Relaxed structures from a DFT study of Si on C's site at the C core of the Lomer edge dislocation in SiC (F-43m)

They can include metastable forms and reference structures, such as a clean host or a free molecule. Learned potentials proposed many of the starting structures, and made any amorphous part.

The defect in the dipole's cell (C279Si281, charge +1, net moment 0.5 μB), relaxed in r2SCAN:
560
Lattice="15.3561 -15.482 -1.5404 15.3562 15.482 1.5401 0 0 12.3218" pbc="T T T"
Si 15.318 -13.819 0.002
C 16.968 -12.728 0.001
C 13.919 -12.65 0.001
Si 18.821 -9.453 0
Si 15.746 -9.4 0
Si 12.738 -9.32 0.001
Si 9.73 -9.206 0
C 20.421 -8.369 0
C 14.275 -8.266 0
C 17.308 -8.31 0
C 8.188 -8.193 0
C 11.271 -8.207 0
Si 6.65 -5.161 0.001
Si 9.724 -5.162 0
Si 12.728 -5.073 0
Si 15.712 -4.99 0
Si 18.768 -4.952 0
Si 21.767 -5.021 0
Si 25.322 -5.021 0.001
C 8.188 -4.176 0.001
C 5.182 -4.058 0.001
C 11.194 -4.057 0
C 14.152 -3.903 0
C 17.182 -3.857 0
C 20.256 -3.794 0
C 26.832 -3.795 0.001
Si 23.544 -3.674 0
Si 7.037 -1.041 0.001
Si 9.337 -1.04 0
Si 4.181 -0.676 0.001
Si 12.192 -0.675 0
Si 1.132 -0.581 0.001
Si 15.242 -0.58 0
Si 18.346 -0.511 0
Si 28.741 -0.511 0.001
Si 21.532 -0.34 0
Si 25.557 -0.34 0.001
C 15.073 -14.903 1.542
Si 14.077 -11.563 1.542
Si 17.123 -11.635 1.542
C 18.755 -10.569 1.542
C 15.664 -10.491 1.541
C 12.678 -10.374 1.541
Si 8.187 -7.182 1.54
Si 11.272 -7.187 1.541
Si 14.284 -7.198 1.541
Si 17.316 -7.199 1.542
C 6.641 -6.175 1.541
C 9.735 -6.175 1.54
C 12.776 -6.118 1.54
C 15.781 -6.083 1.54
C 18.853 -6.083 1.541
Si 8.187 -3.174 1.541
Si 5.252 -3.017 1.541
Si 11.123 -3.017 1.54
Si 14.034 -2.82 1.54
Si 17.085 -2.756 1.54
Si 20.239 -2.663 1.546
Si 26.849 -2.664 1.547
C 6.772 -2.049 1.541
C 9.603 -2.048 1.541
C 3.933 -1.756 1.542
C 12.441 -1.755 1.54
C 15.457 -1.666 1.541
C 18.548 -1.605 1.541
C 28.54 -1.605 1.543
Si 6.238 1.435 1.541
Si 10.136 1.436 1.541
Si 3.051 1.598 1.542
Si 13.323 1.598 1.54
Si 16.413 1.663 1.54
Si 19.432 1.765 1.542
Si 27.657 1.766 1.544
Si 22.256 2.09 1.542
Si 24.833 2.09 1.544
C 8.188 2.406 1.541
C 4.78 2.652 1.541
C 11.595 2.652 1.541
C 14.763 2.754 1.541
C 17.813 2.832 1.541
C 20.702 3.05 1.541
C 26.387 3.05 1.542
C 23.544 3.328 1.541
Si 6.619 5.936 1.541
Si 9.757 5.936 1.541
Si 12.911 6.029 1.541
Si 15.986 6.082 1.541
Si 18.994 6.162 1.54
Si 22.002 6.276 1.54
C 8.188 7.098 1.541
C 11.311 7.113 1.541
C 14.423 7.172 1.541
C 17.457 7.215 1.541
C 20.461 7.276 1.541
Si 19.002 10.409 1.541
Si 12.964 10.53 1.541
Si 16.019 10.491 1.541
C 14.549 11.624 1.542
C 17.579 11.578 1.541
Si 20.411 -7.24 1.56
C 21.946 -6.093 1.572
C 21.722 -1.419 1.576
C 25.366 -1.42 1.577
Si 23.545 -2.338 1.74
Si 15.318 -13.818 3.083
C 16.969 -12.728 3.082
C 13.921 -12.647 3.084
Si 18.82 -9.455 3.087
Si 15.747 -9.399 3.082
Si 12.739 -9.319 3.081
Si 9.73 -9.204 3.081
C 20.418 -8.377 3.093
C 14.276 -8.265 3.081
C 17.31 -8.309 3.082
C 8.188 -8.192 3.081
C 11.272 -8.206 3.081
Si 6.649 -5.161 3.081
Si 9.726 -5.161 3.081
Si 12.734 -5.073 3.08
Si 15.729 -4.99 3.08
Si 18.816 -4.952 3.08
Si 21.96 -4.88 3.084
Si 25.128 -4.88 3.084
C 8.188 -4.177 3.081
C 5.178 -4.058 3.081
C 11.197 -4.058 3.08
C 14.163 -3.904 3.08
C 17.211 -3.859 3.08
C 20.335 -3.79 3.081
C 26.753 -3.79 3.082
C 23.544 -3.681 3.141
Si 7.037 -1.041 3.081
Si 9.337 -1.04 3.081
Si 4.181 -0.677 3.082
Si 12.192 -0.676 3.081
Si 1.131 -0.581 3.083
Si 15.243 -0.58 3.081
Si 18.345 -0.51 3.083
Si 28.743 -0.51 3.084
Si 21.51 -0.328 3.102
Si 25.578 -0.328 3.104
C 5.9 0.377 3.082
C 10.475 0.378 3.081
C 2.802 0.516 3.082
C 13.573 0.516 3.081
C 16.659 0.579 3.081
C 19.744 0.691 3.091
C 27.345 0.691 3.092
C 22.724 1.079 3.086
C 24.364 1.079 3.087
Si 8.188 3.574 3.082
Si 4.906 3.757 3.082
Si 11.469 3.757 3.082
Si 14.608 3.847 3.081
Si 17.655 3.92 3.081
Si 20.609 4.102 3.081
Si 26.48 4.102 3.082
Si 23.544 4.292 3.082
C 6.595 4.776 3.082
C 9.78 4.776 3.082
C 12.976 4.913 3.083
C 16.068 4.99 3.082
C 19.055 5.108 3.081
C 22.013 5.273 3.081
C 25.075 5.273 3.081
Si 11.321 8.242 3.1
Si 8.188 8.255 3.083
Si 14.416 8.283 3.083
Si 17.447 8.284 3.081
Si 20.459 8.296 3.081
C 9.785 9.389 3.112
C 12.879 9.399 3.083
C 15.951 9.398 3.082
C 18.955 9.364 3.081
Si 14.647 12.726 3.082
Si 17.696 12.661 3.082
C 16.274 13.815 3.082
C 15.069 -14.905 4.622
Si 14.079 -11.56 4.622
Si 17.123 -11.636 4.623
C 18.755 -10.57 4.625
C 15.666 -10.489 4.622
C 12.679 -10.372 4.621
Si 8.187 -7.181 4.621
Si 11.274 -7.186 4.621
Si 14.289 -7.197 4.621
Si 17.325 -7.195 4.621
Si 20.433 -7.211 4.622
Si 23.544 -7.212 4.621
C 6.64 -6.175 4.621
C 9.735 -6.175 4.621
C 12.779 -6.117 4.621
C 15.788 -6.082 4.62
C 18.866 -6.077 4.621
C 21.987 -6.04 4.622
Si 8.187 -3.175 4.621
Si 5.25 -3.017 4.622
Si 11.124 -3.017 4.621
Si 14.038 -2.821 4.621
Si 17.094 -2.758 4.62
Si 20.254 -2.664 4.622
Si 26.835 -2.664 4.623
C 6.771 -2.05 4.621
C 9.604 -2.049 4.621
C 3.931 -1.758 4.622
C 12.444 -1.756 4.62
C 15.462 -1.668 4.62
C 18.555 -1.608 4.62
C 28.532 -1.609 4.622
C 21.76 -1.468 4.626
C 25.328 -1.468 4.627
Si 6.237 1.435 4.622
Si 10.136 1.435 4.621
Si 3.051 1.597 4.622
Si 13.323 1.598 4.621
Si 16.413 1.664 4.622
Si 19.429 1.769 4.626
Si 27.66 1.769 4.627
Si 22.256 2.094 4.624
Si 24.833 2.094 4.625
C 8.188 2.405 4.622
C 4.78 2.652 4.622
C 11.595 2.651 4.622
C 14.763 2.754 4.622
C 17.811 2.835 4.623
C 20.701 3.053 4.623
C 26.388 3.053 4.623
C 23.544 3.332 4.624
Si 6.62 5.935 4.625
Si 9.756 5.936 4.625
Si 12.911 6.027 4.627
Si 15.985 6.083 4.622
Si 18.993 6.163 4.621
Si 22.001 6.278 4.621
C 8.188 7.1 4.625
C 11.314 7.105 4.633
C 14.421 7.172 4.623
C 17.456 7.216 4.622
C 20.46 7.277 4.621
Si 18.996 10.41 4.621
Si 12.916 10.53 4.621
Si 16.002 10.492 4.621
C 14.52 11.623 4.621
C 17.569 11.577 4.622
Si 23.545 -2.539 4.651
Si 15.317 -13.819 6.161
C 16.967 -12.73 6.161
C 13.921 -12.647 6.16
Si 15.75 -9.398 6.162
Si 18.827 -9.448 6.161
Si 12.74 -9.318 6.162
Si 9.73 -9.204 6.162
C 20.431 -8.359 6.161
C 14.278 -8.264 6.161
C 17.314 -8.306 6.161
C 8.188 -8.192 6.162
C 11.272 -8.205 6.162
Si 6.648 -5.161 6.162
Si 9.726 -5.161 6.161
Si 12.736 -5.072 6.161
Si 15.732 -4.99 6.161
Si 18.821 -4.95 6.161
Si 21.966 -4.883 6.161
Si 25.122 -4.883 6.162
C 8.188 -4.177 6.161
C 5.177 -4.059 6.162
C 11.198 -4.058 6.161
C 14.164 -3.905 6.161
C 17.215 -3.859 6.161
C 20.338 -3.791 6.161
C 26.75 -3.791 6.162
C 23.544 -3.694 6.161
Si 7.037 -1.041 6.161
Si 9.337 -1.041 6.161
Si 4.179 -0.677 6.162
Si 12.194 -0.676 6.161
Si 1.128 -0.582 6.162
Si 15.246 -0.582 6.161
Si 18.351 -0.512 6.16
Si 28.737 -0.513 6.162
Si 21.542 -0.356 6.161
Si 25.547 -0.356 6.162
C 5.899 0.376 6.162
C 10.475 0.376 6.161
C 2.8 0.515 6.162
C 13.574 0.515 6.161
C 16.662 0.578 6.161
C 19.754 0.682 6.161
C 27.334 0.681 6.162
C 22.726 1.075 6.161
C 24.363 1.075 6.162
Si 8.188 3.573 6.163
Si 4.907 3.756 6.163
Si 11.468 3.757 6.162
Si 14.608 3.847 6.163
Si 17.653 3.922 6.161
Si 20.608 4.105 6.161
Si 26.481 4.105 6.162
Si 23.544 4.296 6.161
C 6.596 4.775 6.163
C 9.779 4.775 6.163
C 12.976 4.911 6.165
C 16.066 4.992 6.162
C 19.053 5.11 6.162
C 22.013 5.276 6.161
C 25.076 5.276 6.162
Si 11.299 8.271 6.163
Si 14.407 8.287 6.162
Si 17.443 8.286 6.162
Si 20.457 8.297 6.161
C 9.745 9.442 6.163
C 12.865 9.404 6.162
C 15.944 9.399 6.162
C 18.952 9.364 6.162
Si 14.637 12.724 6.162
Si 17.692 12.661 6.162
C 16.269 13.813 6.162
C 15.072 -14.904 7.701
Si 14.077 -11.562 7.701
Si 17.122 -11.636 7.7
C 18.755 -10.571 7.698
C 15.665 -10.491 7.701
C 12.678 -10.373 7.701
Si 8.187 -7.181 7.702
Si 11.274 -7.186 7.702
Si 14.288 -7.197 7.701
Si 17.325 -7.195 7.701
Si 20.433 -7.211 7.7
Si 23.544 -7.212 7.701
C 6.64 -6.175 7.702
C 9.735 -6.175 7.702
C 12.779 -6.117 7.701
C 15.788 -6.082 7.701
C 18.866 -6.077 7.701
C 21.987 -6.04 7.7
Si 8.187 -3.175 7.701
Si 5.25 -3.017 7.702
Si 11.124 -3.017 7.701
Si 14.038 -2.821 7.701
Si 17.094 -2.758 7.701
Si 20.253 -2.664 7.699
Si 26.835 -2.664 7.701
Si 23.545 -2.539 7.672
C 6.771 -2.05 7.702
C 9.604 -2.049 7.701
C 3.931 -1.758 7.702
C 12.444 -1.756 7.701
C 15.462 -1.668 7.701
C 18.555 -1.608 7.701
C 28.532 -1.609 7.702
C 21.761 -1.468 7.696
C 25.328 -1.469 7.697
Si 6.238 1.434 7.702
Si 10.136 1.435 7.701
Si 3.05 1.597 7.702
Si 13.323 1.597 7.701
Si 16.413 1.663 7.7
Si 19.429 1.769 7.696
Si 27.66 1.769 7.697
Si 22.256 2.094 7.697
Si 24.833 2.094 7.699
C 8.188 2.403 7.702
C 11.595 2.65 7.701
C 4.78 2.65 7.702
C 14.764 2.752 7.701
C 17.811 2.834 7.699
C 20.701 3.053 7.7
C 26.388 3.053 7.7
C 23.544 3.332 7.699
Si 6.623 5.941 7.702
Si 9.753 5.941 7.702
Si 12.905 6.034 7.702
Si 15.982 6.085 7.702
Si 18.992 6.164 7.702
Si 22.001 6.279 7.702
C 8.188 7.106 7.702
C 11.301 7.123 7.702
C 14.417 7.175 7.702
C 17.454 7.217 7.702
C 20.46 7.277 7.702
Si 18.995 10.41 7.702
Si 12.911 10.531 7.702
Si 15.999 10.492 7.702
C 14.517 11.622 7.702
C 17.567 11.576 7.702
Si 15.318 -13.819 9.242
C 16.968 -12.728 9.241
C 13.919 -12.65 9.241
Si 18.82 -9.456 9.236
Si 15.746 -9.4 9.241
Si 12.738 -9.32 9.242
Si 9.73 -9.206 9.242
C 20.418 -8.377 9.23
C 14.275 -8.266 9.241
C 17.31 -8.31 9.24
C 8.188 -8.193 9.242
C 11.271 -8.206 9.242
Si 6.648 -5.161 9.242
Si 9.726 -5.161 9.242
Si 12.734 -5.072 9.241
Si 15.729 -4.99 9.241
Si 18.816 -4.952 9.242
Si 21.96 -4.88 9.238
Si 25.128 -4.88 9.239
C 8.188 -4.176 9.242
C 5.178 -4.058 9.243
C 11.197 -4.058 9.241
C 14.163 -3.904 9.241
C 17.212 -3.859 9.241
C 20.335 -3.79 9.241
C 26.753 -3.791 9.242
C 23.544 -3.682 9.181
Si 7.037 -1.041 9.242
Si 9.337 -1.041 9.241
Si 4.181 -0.677 9.242
Si 12.192 -0.676 9.241
Si 1.131 -0.581 9.242
Si 15.243 -0.58 9.24
Si 18.345 -0.51 9.238
Si 28.743 -0.51 9.24
Si 21.51 -0.328 9.219
Si 25.579 -0.328 9.22
C 5.9 0.376 9.242
C 10.475 0.377 9.242
C 2.802 0.515 9.242
C 13.573 0.516 9.241
C 16.659 0.579 9.24
C 19.744 0.691 9.231
C 27.344 0.691 9.232
C 22.724 1.079 9.235
C 24.364 1.079 9.236
Si 8.188 3.573 9.241
Si 4.907 3.756 9.241
Si 11.468 3.756 9.24
Si 14.609 3.846 9.24
Si 17.655 3.92 9.24
Si 20.609 4.102 9.24
Si 26.48 4.102 9.241
Si 23.544 4.292 9.241
C 6.596 4.775 9.24
C 9.779 4.775 9.24
C 12.976 4.911 9.238
C 16.067 4.99 9.241
C 19.054 5.108 9.241
C 22.013 5.273 9.241
C 25.076 5.273 9.242
Si 11.299 8.271 9.241
Si 14.407 8.287 9.242
Si 17.443 8.285 9.242
Si 20.457 8.297 9.242
C 9.745 9.442 9.241
C 12.865 9.404 9.242
C 15.944 9.399 9.243
C 18.952 9.364 9.243
Si 14.637 12.724 9.243
Si 17.692 12.661 9.242
C 16.269 13.813 9.243
Si 23.544 -2.338 10.583
C 21.722 -1.419 10.746
C 25.367 -1.42 10.747
C 15.072 -14.904 10.783
Si 14.076 -11.563 10.782
Si 17.122 -11.636 10.782
C 18.755 -10.569 10.78
C 15.664 -10.492 10.781
C 12.677 -10.375 10.782
Si 8.187 -7.182 10.782
Si 11.272 -7.187 10.782
Si 14.284 -7.199 10.781
Si 17.316 -7.199 10.78
Si 20.411 -7.24 10.762
C 6.641 -6.176 10.782
C 9.734 -6.176 10.782
C 12.776 -6.118 10.781
C 15.781 -6.083 10.781
C 18.853 -6.083 10.78
C 21.946 -6.093 10.75
Si 8.187 -3.174 10.782
Si 5.252 -3.017 10.783
Si 11.123 -3.017 10.782
Si 14.034 -2.82 10.781
Si 17.085 -2.756 10.781
Si 20.239 -2.663 10.776
Si 26.849 -2.664 10.777
C 6.772 -2.049 10.782
C 9.603 -2.048 10.782
C 3.933 -1.757 10.783
C 12.441 -1.755 10.781
C 15.457 -1.666 10.781
C 18.548 -1.605 10.78
C 28.54 -1.606 10.782
Si 6.238 1.435 10.782
Si 10.136 1.435 10.782
Si 3.051 1.597 10.782
Si 13.323 1.598 10.781
Si 16.413 1.663 10.781
Si 19.432 1.765 10.779
Si 27.657 1.766 10.78
Si 22.256 2.09 10.779
Si 24.833 2.09 10.78
C 8.188 2.405 10.782
C 4.78 2.651 10.782
C 11.595 2.651 10.781
C 14.763 2.754 10.781
C 17.813 2.832 10.781
C 20.702 3.05 10.781
C 26.387 3.05 10.781
C 23.544 3.328 10.781
Si 6.62 5.935 10.779
Si 9.756 5.935 10.779
Si 12.912 6.026 10.776
Si 15.985 6.082 10.781
Si 18.994 6.162 10.781
Si 22.002 6.277 10.782
C 8.188 7.099 10.778
C 11.314 7.105 10.77
C 14.422 7.171 10.781
C 17.456 7.216 10.782
C 20.461 7.276 10.782
Si 18.997 10.41 10.783
Si 12.916 10.53 10.783
Si 16.002 10.492 10.783
C 14.52 11.623 10.783
C 17.569 11.577 10.783
C 5.9 0.377 12.323
C 10.474 0.378 12.322
C 2.802 0.516 12.323
C 13.573 0.516 12.322
C 16.66 0.579 12.322
C 19.751 0.682 12.322
C 27.337 0.682 12.323
C 22.727 1.077 12.322
C 24.362 1.077 12.322
Si 8.188 3.574 12.322
Si 4.906 3.757 12.322
Si 11.469 3.757 12.322
Si 14.609 3.847 12.322
Si 17.655 3.919 12.321
Si 20.609 4.1 12.321
Si 26.48 4.1 12.322
Si 23.544 4.29 12.322
C 6.595 4.776 12.321
C 9.78 4.776 12.321
C 12.976 4.913 12.321
C 16.068 4.99 12.322
C 19.055 5.107 12.322
C 22.013 5.272 12.322
C 25.075 5.272 12.322
Si 11.321 8.242 12.303
Si 8.188 8.255 12.32
Si 14.416 8.283 12.321
Si 17.448 8.284 12.322
Si 20.459 8.296 12.322
C 9.785 9.389 12.291
C 12.879 9.399 12.321
C 15.951 9.398 12.323
C 18.956 9.364 12.323
Si 14.647 12.726 12.323
Si 17.696 12.661 12.323
C 16.274 13.815 12.323
